According to r²SCAN, MnFe2Si (space group Fm-3m) (-0.75% uniaxial strain along [001]) has a DOS near E<sub>F</sub> (about ±0.2 eV) of 0.788 states/eV per atom, a Fermi velocity averaged over the Fermi surface of 1.641 10⁵ m/s, a spin polarization near E<sub>F</sub> of 99.08 %, a maximum spin magnetic moment on a single atom of 2.826 μ_B, an energy relative to the unstrained structure of -1.472 meV per atom and a uniaxial normal stress (compression negative) of 2.126 GPa.